{"formula": "LiAgAl2S4", "sg": "I-4, #82", "xc": "DFT-r2SCAN", "static dielectric constant": 7.0}
{"formula": "Ba2Mg2SeS3", "sg": "Pmm2", "xc": "DFT-r2SCAN", "static dielectric constant": 13.1}
{"formula": "CsRbLi2Se2", "sg": "P4mm", "xc": "DFT-PBEsol", "static dielectric constant": 8.9}
{"formula": "Be2Al2Si2P5N", "sg": "P1", "xc": "DFT-r2SCAN", "remark": "doubtful: differences from other cells or methods may come from unequal k-meshes, smearings or other settings", "static dielectric constant": 11.4}
{"formula": "Mg2Zn2S3Te", "sg": "Amm2", "case": "-3.6% uniaxial strain along [010], other dimensions held", "xc": "DFT-r2SCAN", "static dielectric constant": 7.9}
{"formula": "Rb2TeBr6 (rubidium hexabromotellurate)", "sg": "I4/m, #87", "xc": "DFT-r2SCAN", "static dielectric constant": 8.3}
{"formula": "CsRbAlGaS4", "sg": "C2, #5", "xc": "DFT-PBEsol", "static dielectric constant": 9.2}
{"formula": "Mg3Zn2Se2Te3", "sg": "R3m, #160", "case": "+2% biaxial strain in the (10-10) plane", "xc": "DFT-PBEsol", "remark": "doubtful", "static dielectric constant": 9.8}
{"formula": "ScAlF6", "sg": "Fm-3m", "xc": "DFT-PBEsol", "static dielectric constant": 6.2}
{"formula": "CaCdAsH", "sg": "P6_3mc, #186", "case": "+1.5% uniaxial strain along [11-20], other dimensions held", "xc": "DFT-r2SCAN", "static dielectric constant": 16.4}
{"formula": "SrN3Br", "sg": "P21/m", "case": "on the lattice of SrN3Cl", "xc": "DFT-PBEsol", "static dielectric constant": 7.8}
{"formula": "ordered BaSe0.75Te0.25", "sg": "I4/mmm, #139", "case": "+1% uniaxial strain along [110]", "xc": "r²SCAN+D3(BJ)", "static dielectric constant": 12.7}
{"formula": "ordered Mg0.75Zn0.25S", "sg": "P-43m, #215", "xc": "DFT-PBEsol", "static dielectric constant": 7.3}
{"formula": "KTaF6 (potassium hexafluorotantalate)", "sg": "R-3, #148", "case": "on the lattice of TlTaF6", "xc": "DFT-r2SCAN", "static dielectric constant": 4.2}
{"formula": "rhombohedral BaTiO3", "sg": "R3m", "case": "+2.25% uniaxial strain along [11-20], other dimensions held", "xc": "DFT-r2SCAN", "static dielectric constant": 34.2, "observed": "unstrained BaTiO3 (trigonal perovskite, R3m): static permittivity 500 (173 to 203 K, approximate, below 100 MHz)"}
{"formula": "wurtzite-stannite MgCu2SiS4", "xc": "DFT-PBEsol", "static dielectric constant": 8.9}